Simulation summary

Crystal; Symmetry; System; Method; Surface formation energy [J m-2]
orthorhombic BaAuInS3; Cmcm, no. 63; (130) slab; r²SCAN+rVV10; 0.38